First-principles data

SrBi2O4 (C2/m), point defect Ca_Sr, site fraction 1/4; rVV10 (remark: doubtful: the cell isn't fully relaxed); theoretical maximum gap around the Fermi energy: 2.467 eV; theoretical occupied-unoccupied gap: 2.467 eV
Ca2SCl2 (R-3m); GW (G₀W₀@r2SCAN); theoretical maximum gap around the Fermi energy: 6.391 eV; theoretical occupied-unoccupied gap: 6.391 eV
NbSiC2(100) surface (Pmn21), slab thickness = 9.5 Å; HSE06 hybrid DFT (remark: doubtful: it includes the strain energy of another functional's geometry); surface energy σ: 1.88 J m⁻²
NbRuNiAl (I-4m2), point defect Co_Ru, site fraction 1/8; DFT (PBEsol); energy of substitution: 0.31 eV
YNi4Ga2Al(10-10) surface (R-3m), slab thickness = 5.8 Å; DFT (PBEsol); surface energy σ: 1.85 J m⁻²
Al7P5As2 (Cm), neutral point defect P_Al (site 2 of 7), supercell of 42 atoms; PBEsol+D3(BJ); total spin magnetic moment of the cell: 0.000 μ_B; maximum spin magnetic moment on a single atom: 0.000 μ_B
cubic Mg2Si; DFT (PBEsol) (remark: doubtful); n(193 nm): 0.364 [expt.: refractive index = 4 (at 550 nm, approximate value)]
Na4TlI5 (Immm); DFT (PBEsol) (remark: doubtful); average electron effective mass: 0.36 mₑ